At the SCAN level, cubic magnesium fluorotitanate (MgTiF6) in Fm-3m, no. 225 shows an enthalpy of formation of -3.75 eV per atom.

At the r2SCAN+D3(BJ)-ATM level, tetragonal CuHg2AlTe4 in I-4, no. 82 shows a volume per atom of 30.7 Å³/atom.